According to HSE06+D3, TiBrClI$_2$ (space group Cmmm) (superlattice, 2/2 stacking) has a density of 4.191 g/cm³, a mean distance to the nearest neighbour of 2.506 Å, a lattice constant a of 8.537 Å, a lattice constant b of 9.891 Å, a lattice constant c of 15.65 Å and a mean distance from Br to its nearest neighbour of 2.393 Å.
According to r2SCAN, CaYSeS (space group P4mm) (superlattice, 4/4 stacking) has a density of 4.287 g/cm³, a mean distance to the nearest neighbour of 2.808 Å, a lattice constant a of 4.036 Å, a lattice constant c of 22.82 Å, a mean distance from Se to its 6 nearest neighbours of 2.877 Å and a mean distance from S to its 6 nearest neighbours of 2.831 Å.
At the r2SCAN level, MnFeCo$_2$Ge$_2$ (space group P2$_1$/c) (superlattice, 2/2 stacking) shows a density of 8.160 g/cm³, a mean distance to the nearest neighbour of 2.377 Å, a lattice constant a of 7.424 Å, a lattice constant b of 6.952 Å, a lattice constant c of 5.897 Å and a β of the conventional cell of 90.07 °.
According to r2SCAN, Ba$_2$NiPtRu$_2$Ge$_4$ (space group P-4m2) (superlattice, 1/1 stacking) has a density of 7.978 g/cm³, a mean distance to the nearest neighbour of 2.629 Å, a lattice constant a of 4.139 Å, a lattice constant c of 12.41 Å, a mean distance from Ni to its 4 nearest neighbours of 2.399 Å and a mean distance from Pt to its 4 nearest neighbours of 2.453 Å.
According to r2SCAN, Y$_3$PSbAs (space group P4/mmm) (superlattice, 1/1 stacking) has a density of 5.282 g/cm³, a mean distance to the nearest neighbour of 2.891 Å, a lattice constant a of 4.188 Å, a lattice constant c of 17.72 Å, a mean distance from Sb to its 6 nearest neighbours of 2.989 Å and a mean distance from As to its 6 nearest neighbours of 2.966 Å.
According to r2SCAN, Ti$_4$CN (space group I-4m2) (superlattice, 1/1 stacking) has a density of 4.630 g/cm³, a mean distance to the nearest neighbour of 2.078 Å, a lattice constant a of 4.185 Å, a lattice constant c of 8.910 Å, a mean distance from N to its 6 nearest neighbours of 2.088 Å and a mean distance from C to its 6 nearest neighbours of 2.095 Å.
According to PBEsol, Pt$_2$CoNi$_2$Al$_3$ (space group R3m) has a density of 10.55 g/cm³, a mean distance to the nearest neighbour of 2.512 Å, a lattice constant a of 4.147 Å, a lattice constant c of 20.53 Å and a mean distance from Pt to its 8 nearest neighbours of 2.550 Å.
At the r2SCAN level, LaScZr$_2$P$_4$ (space group P2/m) (superlattice, 1/1 stacking) shows a density of 4.925 g/cm³, a mean distance to the nearest neighbour of 2.690 Å, a lattice constant a of 6.681 Å, a lattice constant b of 3.852 Å, a lattice constant c of 6.796 Å and a β of the conventional cell of 109.1 °.